{"formula": "an isolated pair of neutral B and I atoms", "case": "lowest electronic state found, spin-unrestricted", "xc": "scalar-relativistic r2SCAN", "expectation value of the total spin-squared operator S² at r = 1.1 Å": 0.00, "expectation value of the total spin-squared operator S² at r = 1.2 Å": 0.00, "expectation value of the total spin-squared operator S² at r = 1.3 Å": 0.00, "expectation value of the total spin-squared operator S² at r = 1.4 Å": 0.00, "expectation value of the total spin-squared operator S² at r = 1.5 Å": 0.00, "expectation value of the total spin-squared operator S² at r = 1.6 Å": 0.00}
{"formula": "the aqueous oxidation of the Si-Si bond of Si(SiH3)F2-SiH3 (a cluster model of silicon) by H2O2 with H3O⁺", "case": "3 further explicit waters, etchant at 1 mol/L, its parts already together, multistep oxidation", "xc": "r2SCAN-D4/SMD//B3LYP-D4", "remark": "this method missed its lab check", "relative Gibbs energy of the pre-reactive complex (25 °C, separated reactants as zero) [kJ/mol]": 24.7, "ΔGIM relative to the sum of the isolated reactants (adduct intermediate, T = 25 °C) [kJ/mol]": 39.9, "G_rel of TS2 (Si–O formation + Si–Si scission + O–O scission + H transfer, 25 °C, zero at isolated reactants) [kJ/mol]": 44.0, "free energy of the product complex with respect to the isolated reactants at 25 °C [kJ/mol]": -526.4}
{"formula": "the aqueous cleavage of the In-O bond of In(OH)2(H2O)-OSi(OH)3 (a cluster model of a silicate of In) by HF", "case": "3 further explicit waters, etchant at 1 mol/L, a path on which the metal first binds the new group", "xc": "PBE0-D3(BJ)/SMD//B3LYP-D4", "remark": "this method missed its lab check; the metal has fewer neighbors than in many solids, so may react far more easily than its film; the metal may hold too few waters; ωB97M-V's barriers on metals are below measured ones; forms with a further bridge, which can be much lower, were left out", "Gibbs free energy of activation ΔG‡ at 25 °C for the greatest climb from the reactants or any previously reached minimum [kJ/mol]": 28.0, "log10(k_Eyring/s⁻¹) per bond at 25 °C with 1 mol/L etchant": 7.9}
{"formula": "slab model of the monoclinic Hf0.5Zr0.5O2 (001) surface (P21/c, free-standing, 3 cation layers)", "case": "alternating Hf/Zr atomic layers, clean surfaces", "xc": "one-shot HSE06 on r2SCAN+rVV10 orbitals and geometries", "remark": "not checked against measurements; it may have no barrier to the lower form; only metastable; the k-mesh can miss a band edge", "EA (bulk band edge, higher-vacuum-level surface) [eV]": 2.97, "bulk-referenced electron affinity (lower-vacuum-level side) [eV]": 2.69}
{"formula": "cleavage of the Si–Si bond in the Si cluster model Si(SiH3)(OH)2-SiH3 by aqueous NH2O⁻", "case": "plus 3 explicit H2O, etchant conc. 1 M, proceeding associatively", "xc": "ωB97M-V/C-PCM//B3LYP-D4", "remark": "this method missed its lab check", "free energy of the product complex with respect to the isolated reactants at 25 °C [kJ/mol]": -125.8}
{"formula": "amorphous TiO2 with 4.1 OH per nm², carrying the product of O-H* + MoOF4 → O-MoOF3* + HF", "case": "reaction MoOF3* + H2 → MoHOF2* + HF, 1.46 nm² cell", "xc": "r2SCAN+rVV10", "remark": "one patch of a glass that a learned potential made", "product-state length of the newly formed Mo–H bond [angstrom]": 1.71}
{"formula": "N on O's site in amorphous In-Ga-Zn oxide (In:Ga:Zn = 1:3:2)", "case": "at an O site originally bonded to Ga at 1.86 Å, Ga at 1.87 Å, Ga at 2.19 Å, In at 2.30 Å", "xc": "DD-PBE0", "remark": "a learned potential made the glass; not checked against measurements, and a related check on crystals missed; one site in one model", "O vacancy filling energy relative to ½N2 (q = 0 empty, q = -1 filled, EF at the CBM, negative if exothermic) [eV]": -0.52, "O vacancy filling energy relative to ½N2 (q = +2 empty, q = -1 filled, EF at the CBM, negative if exothermic) [eV]": -2.08}
{"formula": "initially clean NiAl(110) after adsorption of 13.0 I atoms per nm²", "case": "0.92 nm² slab cell", "xc": "r2SCAN+rVV10", "remark": "a rebuilt layer, which a real surface needn't reach", "average Bader atomic charge before the modification, for lifted surface Al bonded to 4 of the added I [e]": 1.51, "mean q_Bader(Al) after modification, lifted surface Al bonded to 4 added I atoms [e]": 2.15}
{"formula": "bixbyite In2O3", "sg": "Ia-3", "case": "lithium dopant on an indium site, most stable geometry for each charge state", "xc": "DD-r2SCAN", "remark": "not checked against measurements", "lowest of the three principal elastic dipole components, charge -2, Fermi level pinned to the VBM (positive = lattice dilation) [eV]": -0.2, "middle eigenvalue of the elastic dipole tensor, charge state -2, EF at the valence band maximum (positive for lattice expansion) [eV]": 0.7, "largest principal value of the elastic dipole tensor in charge state -2 with the Fermi level at the VBM (positive for lattice expansion) [eV]": 1.3}
{"formula": "orthorhombic HfO2", "sg": "Pca2_1", "case": "silicon dopant on a hafnium site next to a hydrogen interstitial, charge +1, C1 symmetry, atom: the defect's H, with 1 O and 1 Hf as neighbours", "xc": "r²SCAN", "highest local vibrational mode (LVM) frequency with only this atom allowed to move [1/cm]": 3350, "second-highest vibrational wavenumber from the single-atom partial Hessian (all other atoms frozen) [1/cm]": 1171, "single-atom vibrational frequency in the softest direction with all other atoms frozen [1/cm]": 556}
{"formula": "gas-phase dissociation Ir(EtCp)⁻ → Ir⁻ + EtCp", "xc": "ωB97M-V//ωB97X-D3(BJ)", "remark": "not checked against measurements", "dissociation energy (T = 0 K) [eV]": 2.58}
{"formula": "a-InZnO (In:Zn = 1:3)", "case": "O atom (bonded to 2 In and 2 Zn; 3.91 Å from the defect) at an O vacancy holding one H (charge +1; as H on metal; the missing O was bonded to 1 In and 3 Zn; nearest metals Zn at 2.0 Å, Zn at 2.0 Å, In at 2.4 Å, Zn at 2.4 Å and Zn at 3.2 Å)", "xc": "r²SCAN", "remark": "not checked against measurements; a learned potential made the glass; without the cell's charged background, about 0.2 eV higher per unit of positive charge; with the core hole its sign may differ", "ΔEB(O 1s, initial state) with respect to the pristine-film O average [eV]": 0.18, "ΔEB(O 1s, initial state) with respect to the same site in the defect-free cell [eV]": 0.05}
{"formula": "adsorbed HCOOH on TMS-capped α-cristobalite SiO2(101), 2.4 O-TMS/nm² and 2.4 OH/nm²", "case": "molecular adsorbate, areal density 0.61 nm⁻²", "xc": "r2SCAN+rVV10", "remark": "distant slab atoms move, so it may depend on the cell's size; one of several forms of this termination; at best metastable, as a reacted form is lower in r2SCAN+rVV10", "shortest H···O hydrogen-bond distance in O-H···O, adsorbate as donor [angstrom]": 1.67, "largest Δr(C–O) upon adsorption [angstrom]": -0.028, "largest Δr(O–H) upon adsorption [angstrom]": 0.027, "largest Δr(C–H) upon adsorption [angstrom]": 0.000}
{"formula": "MoO2Cl2(ads) → MoOCl2(ads) + O(ads) on tetragonal MoSi2(112) (Si termination, Si precoverage 16.9 nm⁻²)", "case": "slab cell with a surface area of 1.24 nm²", "xc": "RPBE//rev-vdW-DF2", "remark": "the layer has a lower arrangement that the search missed; the saddle has no imaginary mode on a rigid slab; the surface itself rearranges; counts from the reactant's rearranged layer; the top may be too high, as its layer is in a higher form than the reactant's; the saddle is mainly another motion than the bond's breaking; further bonds break past the saddle", "ETS − E(gas-phase reactant) [eV]": -0.44}
{"formula": "interstitial H in amorphous In-Zn oxide (In:Zn = 1:1)", "xc": "r²SCAN", "remark": "a learned potential made the glass; not checked against measurements; some of its traps are shallow in r2SCAN, and may ionise in a larger cell", "std. dev. across sites of the relative energy of OH with two neighboring trapped electrons vs. the hydride (charge -1) [eV]": 0.52}
{"formula": "uncovered (0001) face of cobalt", "case": "C atom (in CH3; bonded to 3 H, and to 3 Co of the surface) of reacted AlMe2Cl (split into CH3Al (on Co), CH3 (on Co) and Cl (on Co)), surface coverage 1.19 nm⁻²", "xc": "r2SCAN ΔSCF on r2SCAN+rVV10 geometries", "remark": "not checked against measurements; other products may be lower", "C 1s core-level shift with respect to C bound to 3 H and Al in gaseous dimethylaluminum chloride, after addition of the adsorbate-free surface work function [eV]": -1.11, "initial-state part of the C 1s shift (relative to C bonded to 3 H and Al in gaseous AlMe2Cl, after adding the adsorbate-free surface's work function) [eV]": 2.10, "final-state (screening) part of the C 1s shift (relative to C bonded to 3 H and Al in gaseous AlMe2Cl, after adding the adsorbate-free surface's work function) [eV]": -3.21}
{"formula": "P substituting for Si at the coincidence interface of Si-terminated CoSi2(111) with two sheets of graphene", "case": "most stable site, one solute atom per 1.10 nm², matched at 3:7 surface cells, rotated by 10.9°, graphene strained by 0.1% and 0.1%", "xc": "r2SCAN+rVV10", "remark": "an idealized interface, with no sites tried inside the graphene", "minimum P-Co distance from the solute [angstrom]": 2.21, "minimum P-Si distance from the solute [angstrom]": 2.61, "atoms-in-molecules (AIM) charge of the P solute atom [e]": -0.36, "atomic volume of the P solute (Voronoi) [Å³]": 18.7}
{"formula": "Mn on the W site at the coincidence interface between tetragonal WSi2(110) and Ti-terminated TiN(111)", "case": "0.71 nm² of interface per solute atom, surface cell ratio 4:9, relative rotation 0.2°, residual TiN strain 1.2% / 0.4%", "xc": "PBEsol", "remark": "not checked against measurements; an idealized interface, with no sites tried inside the TiN", "min E_seg vs. substitutional solute in bulk WSi2 (E_seg < 0: segregation favored) [eV]": -0.73}
{"formula": "YCo2B2", "sg": "I4/mmm", "xc": "r²SCAN", "remark": "not checked against measurements", "(ρ₀λ)_a, constant mean free path [×10⁻¹⁶ Ω m²]": 18.2, "ρ₀λ product along c (constant mean free path approximation) [×10⁻¹⁶ Ω m²]": 10.1, "direction-averaged ρ₀λ product (constant mean free path approximation) [×10⁻¹⁶ Ω m²]": 14.4}
{"formula": "Te-alloyed polar Pca2₁ HfO2 with Te on 6.25% of cation sites", "case": "mechanically free, single SQS configuration Hf30Te2O64, uniform polarization flip, spacer layers turn polar and polar layers turn into spacers", "xc": "r2SCAN+rVV10", "volume per cation site (TS) [Å³]": 36.02, "calculated E_gap (at the transition state) [eV]": 3.94}
{"formula": "amorphous multicomponent oxide with In, Ga and Zn cations in a mole ratio of 3:2:1", "case": "In atom (bonded to 5 O; 3.71 Å from the defect) at an O vacancy (charge 0; the missing O was bonded to 2 In and 1 Ga; nearest metals In at 1.7 Å, In at 1.8 Å, Ga at 2.4 Å, In at 3.0 Å and Ga at 3.4 Å)", "xc": "HSE06 on r2SCAN geometries", "remark": "such values missed their lab check, which had only other elements; a learned potential made the glass", "C_Q(¹¹⁵In) [MHz]": -298}
{"formula": "AlN", "case": "phosphorus dopant on a nitrogen site, most stable geometry for each charge state", "xc": "DD-r2SCAN", "remark": "not checked against measurements", "V_rel (q = +1, EF = VBM) [Å³]": 14.2, "relaxation volume for q = +1, EF at the CBM [Å³]": 21.2, "rate of change of the formation energy with equibiaxial tensile strain in (001), charge +1, Fermi level at the top of the valence band [meV/%]": -290, "dE^f/dε under [100] uniaxial tension, charge state +1, EF = EV [meV/%]": -103}
{"formula": "ZnO", "sg": "P63mc", "case": "Ca on Zn's site at the prismatic stacking fault on (11-20), with a shift of 1/2[1-101], charge 0", "xc": "PBEsol on r2SCAN geometries", "remark": "not checked against measurements", "ΔE_seg (site adjacent to the fault plane, nearest position, negative = segregation favored) [eV]": -0.122}
{"formula": "amorphous Al2O3 with 7.2×10¹⁴ OH/cm²", "case": "reaction RuCpEt(CO)2 → Ru(C5H5)Et(CO)* + CO (RuCpEt(CO)2 = dicarbonyl(cyclopentadienyl)(ethyl)ruthenium), in-plane cell area 1.11 nm²", "xc": "optB88-vdW//r2SCAN+rVV10", "remark": "not checked against measurements; one patch of a glass that a learned potential made; the slab has a lower form", "reaction energy to the adsorbed products, relative to the separated reactants [eV]": 0.33, "ΔE_rxn (separated reactants → separated products) [eV]": 0.70, "reaction energy including product desorption, relative to the separated reactants, with the surface annealed [eV]": 0.62, "desorption energy of the gaseous by-product [eV]": 0.37}
{"formula": "uncharged aqueous species [SbF(OH)2(H2O)]", "case": "sawhorse geometry, spin singlet", "xc": "ωB97M-V/SMD//B3LYP-D4 with no outer waters", "partial charge on Sb from IAO population analysis [e]": 1.68, "F ligand charge (IAO) [e]": -0.69, "⟨q_IAO⟩ of the OH ligands [e]": -0.54, "net IAO charge on the coordinated water molecule [e]": 0.10, "most positive IAO partial charge among the hydrogen atoms [e]": 0.426}
{"formula": "clean (0001) facet of Ru", "case": "(cyclopentadienyl)tris(dimethylamido)hafnium adsorbed on a full inhibitor layer of butylphosphonic acid (bound by BuPO3H2 → PC4H10O3* + ½ H2; 5.7 per nm²), less one molecule per cell,, lateral cell area 1.57 nm², under 10 Pa of gas", "xc": "transition-state theory on r2SCAN+rVV10", "remark": "not checked against measurements; the reference layer relaxed to a lower form; with estimated vibrations", "base-10 logarithm of the equilibrium fractional coverage of the intact adsorbate at 250 °C, without reactions": -10.0}
{"formula": "gas-phase dissociation HfCl3(SMe) → HfCl2(SMe) + Cl", "xc": "r2SCAN-D4//ωB97X-D3(BJ)", "remark": "not checked against measurements", "bond dissociation energy at 0 K [eV]": 5.32}
{"formula": "B at the coincidence interface of Ru(0001) with Al-terminated α-Al2O3(0001)", "case": "most stable interstitial site, 0.76 nm² per solute atom, 3:1 coincidence of surface unit cells, 30° in-plane rotation, strain in Al2O3 of -1.6% and -1.6%", "xc": "r²SCAN", "remark": "not checked against measurements; an idealized interface, with no sites tried inside the Al2O3; the cell's two interfaces act on each other across the thin layer; a lower structure may exist", "segregation energy with respect to the interstitial solute in bulk Ru (negative if bound) [eV]": -0.22}
{"formula": "CH3CH2CH2CH3* → CH3CH2CH2CH2* + H* on the Si-terminated NbSi2(10-12) surface", "xc": "RPBE//rev-vdW-DF2", "remark": "not checked against measurements", "ΔE_rxn (species adsorbed separately) [eV]": -0.10}
{"formula": "uncovered (111) face of rhodium", "case": "C atom (bonded to 3 H and Si; one of 3 alike) of intact adsorbed SiMe3Cl, surface coverage 1.01 nm⁻²", "xc": "r2SCAN+rVV10", "remark": "at best metastable, as a reacted form is lower", "smallest bonded C–H distance [angstrom]": 1.09, "C-H bond length (max) [angstrom]": 1.10, "C–Si bond length [angstrom]": 1.85, "height above the topmost non-hydrogen atom of the adsorbate-free surface [angstrom]": 3.4}
{"formula": "gas-phase reaction PtF4 → PtF3 + F", "xc": "r2SCAN-D4//PBE0-D3(BJ)", "remark": "not checked against measurements; spin-orbit coupling is treated only roughly", "reaction enthalpy for bond cleavage at 298 K [kJ/mol]": 337.5}
{"formula": "C2H6 adsorbate on W(110)", "xc": "rev-vdW-DF2", "remark": "this method missed its lab check", "chemisorption or physisorption energy (negative if bound) [eV]": -0.25, "energy of formation from CH4(g) and H2(g) [eV]": 0.47}